r²SCAN+rVV10 gives dicopper selenide (Cu2Se) (space group C2/m, monoclinic) an interband part of Im ε(ω) at a photon energy of 0.5 eV of 3.9, an interband part of Im ε(ω) at a photon energy of 0.75 eV of 3.8, an interband part of Im ε(ω) at a photon energy of 1 eV of 4.1, an interband part of Im ε(ω) at a photon energy of 1.25 eV of 5.6, an interband part of Im ε(ω) at a photon energy of 1.5 eV of 9.6 and an interband part of Im ε(ω) at a photon energy of 2 eV of 16.